At the r2SCAN+rVV10 level, the (10-1) surface of SiPN3 (P21) shows an ionization energy of 7.07 eV. According to DFT (r2SCAN), ilmenite potassium metaantimonate(0001) surface has an ionization energy of 4.15 eV. According to r2SCAN+rVV10, the (110) surface of K2P2S6 (Immm) has an ionization energy of 5.46 eV. At the DFT (r2SCAN) level, the (010) surface of Mg2SnGeN4 (Pc) shows an ionization energy of 5.15 eV. According to DFT (r2SCAN), the (111) face of Si(CN2)2 (silicon dicarbodiimide) (Pn-3m) has an ionization energy of 4.70 eV. According to DFT (r2SCAN), the (11-2) surface of LiCaMgSiN3 (C2/m) has an ionization energy of 3.44 eV. According to r2SCAN+rVV10, the (010) surface of Ca2C3 (C2/m) has an ionization energy of 3.25 eV. At the DFT (r2SCAN) level, Ba2TeF2(103) surface (I4/mmm) shows an ionization energy of 3.39 eV. According to DFT (r2SCAN), LiSrAs(210) surface (Pnma) has an ionization energy of 3.85 eV. According to r2SCAN+rVV10, zinc-blende beryllium selenide(110) surface has an ionization energy of 6.22 eV. At the DFT (r2SCAN) level, the (111) surface of Rb2VO3 (Cmcm) shows an ionization energy of 1.53 eV. At the DFT (r2SCAN) level, Cu2CdSiTeS3(110) surface (Pmn2_1) shows an ionization energy of 4.99 eV.